Crystal & Space group & Method & Mixing energy relative to Hg₂SSe and Zn₂SSe in the I-42d structure [meV atom⁻¹] \\
\hline
monoclinic ordered Zn₀.₅Hg₀.₅S₀.₅Se₀.₅ & Cc & r2SCANh & 4.620 \\